When a (110)-cut slab of AsGa (approximately 8 Å thick) is calculated with HSE06@PBE, the VBM depth below vacuum is 5.35 eV.
We ran DFT (PBE) on Ba substituting for Nd in LaNdH6 (R-3m) (1 in 4) and found that its ΔE_sub is 1.86 eV.
When Sb2SeSI2 (Pmc21) is calculated with PBE+D3(BJ), the ρ is 5.643 g/cm^3, the mean nearest-neighbor separation is 2.765 Å, the unit-cell parameter a is 4.082 Å, the unit cell dimension b is 10.27 Å, the c is 8.543 Å and the Se–neighbour distance averaged over the 3 closest atoms is 2.738 Å.
When the (001) face of eta-AuSn₄ (#68) (9.8 Å thick) is calculated with DFT (PBEsol), the surface energy γ is 0.58 J/m².
We ran DFT (PBE) on the (001) face of BTa (#225) (18.4 Å thick) and found that its theoretical band gap Eg is 0.00 eV. In the lab, bulk BTa (Cmcm) shows a band gap of 0 eV (a metal, no gap).
We ran DFT-LDA on a neutral strontium vacancy (V_Sr) in Ca₂F₆Sr (#139) (supercell size: 36 atoms, reference: pure elements) (remark: doubtful: it includes the strain energy of another functional's geometry) and found that its formation energy is 15.14 eV.
When titanium-site hafnium (Hf_Ti) in Al₃Ti (#12) (substitution level 1/6) is calculated with PW91, the density of electronic states g(E) within roughly 0.4 eV on either side of the Fermi level is 0.570 states/eV per atom.
We ran RPBE on the (110) face of alpha-ClCs (14.1 Å thick) and found that its theoretical band gap Eg is 4.42 eV. Experimentally, bulk ClCs (ClCs type, Pm-3m) has a band gap of 8.3 eV (mostly low-temperature values).